{"formula": "NiRhPd4", "sg": "C2/m", "xc": "DFT-r2SCAN", "formation energy per atom [eV per atom]": 0.0}
{"formula": "Ni7GeSi2", "sg": "I4/mmm", "xc": "DFT-r2SCAN", "formation energy per atom [eV per atom]": -0.3}
{"formula": "NiCuZn2", "sg": "Pmmn", "xc": "DFT-r2SCAN", "formation energy per atom [eV per atom]": -0.2}
{"formula": "La2AgSn2", "sg": "C2/m", "xc": "DFT-r2SCAN", "formation energy per atom [eV per atom]": -0.8}
{"formula": "LaY2Ir", "sg": "Pnma", "xc": "DFT-r2SCAN", "formation energy per atom [eV per atom]": -0.6}
{"formula": "ScZr9Al2", "sg": "P4/mmm", "xc": "DFT-r2SCAN", "formation energy per atom [eV per atom]": -0.2}
{"formula": "Ag4AuZn8", "sg": "Pmm2", "xc": "DFT-r2SCAN", "formation energy per atom [eV per atom]": 0.0}
{"formula": "ScRuGa2", "sg": "P21/m", "xc": "DFT-r2SCAN", "formation energy per atom [eV per atom]": -0.6}
{"formula": "arsenopyrite-type OsAsS", "xc": "DFT-r2SCAN", "formation energy per atom [eV per atom]": -0.4}
{"formula": "YMnO4", "sg": "I41/amd", "xc": "r²SCAN+U", "formation energy per atom [eV per atom]": -2.5}
{"formula": "BaCa2MgNi", "sg": "P4/mmm", "xc": "DFT-r2SCAN", "formation energy per atom [eV per atom]": 0.0}
{"formula": "RbTl2Cu2F7", "sg": "I4/mmm", "xc": "DFT-r2SCAN", "formation energy per atom [eV per atom]": -2.1}
{"formula": "CaCuSi2", "sg": "P21/m", "xc": "DFT-r2SCAN", "formation energy per atom [eV per atom]": -0.4}
{"formula": "Fr5NbS4Cl2", "sg": "Amm2", "xc": "r²SCAN+rVV10", "formation energy per atom [eV per atom]": -1.7}
{"formula": "Sc4Co2CuGa", "sg": "R-3m", "xc": "DFT-r2SCAN", "formation energy per atom [eV per atom]": -0.4}
{"formula": "Ti2NbSn", "sg": "Ama2", "xc": "DFT-r2SCAN", "formation energy per atom [eV per atom]": -0.3}
{"formula": "InGa2Sn", "sg": "P4/mmm", "xc": "DFT-r2SCAN", "formation energy per atom [eV per atom]": 0.2}
{"formula": "TiNi2Si2", "sg": "I4/mmm", "xc": "DFT-r2SCAN", "formation energy per atom [eV per atom]": -0.6}
{"formula": "La2IrCu3Ga4", "sg": "P-4m2", "xc": "DFT-r2SCAN", "formation energy per atom [eV per atom]": -0.5}
{"formula": "BaPdPtAu3", "sg": "P-6m2", "xc": "DFT-r2SCAN", "formation energy per atom [eV per atom]": -0.5}
{"formula": "Sc3CoGa2", "sg": "Pnma", "xc": "DFT-r2SCAN", "formation energy per atom [eV per atom]": -0.5}
{"formula": "Rb3Cd2MnBr9", "sg": "P-3m1", "xc": "r²SCAN+U+rVV10", "formation energy per atom [eV per atom]": -1.5}
{"formula": "Cs2KGdF6", "sg": "I4/m", "xc": "DFT-r2SCAN", "formation energy per atom [eV per atom]": -3.5}
{"formula": "YZrFe6B4", "sg": "Pmmm", "xc": "DFT-r2SCAN", "formation energy per atom [eV per atom]": -0.3}
{"formula": "Rb2CuAuS2", "sg": "C2/m", "xc": "r²SCAN+rVV10", "formation energy per atom [eV per atom]": -0.8}
{"formula": "Ca3Ir2Cu2Si4", "sg": "Immm", "xc": "DFT-r2SCAN", "formation energy per atom [eV per atom]": -0.7}
{"formula": "Sr2Ir3AgSn4", "sg": "P-4m2", "xc": "DFT-r2SCAN", "formation energy per atom [eV per atom]": -0.5}
{"formula": "HfMn2Al5", "sg": "I4/mmm", "xc": "DFT-r2SCAN", "formation energy per atom [eV per atom]": -0.4}
{"formula": "W2FeB2", "sg": "Immm", "xc": "DFT-r2SCAN", "formation energy per atom [eV per atom]": -0.4}
{"formula": "Ca2Ag3Zn", "sg": "Cm", "xc": "DFT-r2SCAN", "formation energy per atom [eV per atom]": -0.3}
{"formula": "Na4Ni3Sb2O10", "sg": "C2/m", "xc": "r²SCAN+U", "formation energy per atom [eV per atom]": -1.7}
{"formula": "RbRuCl6", "sg": "Cccm", "xc": "r²SCAN+rVV10", "formation energy per atom [eV per atom]": -1.2}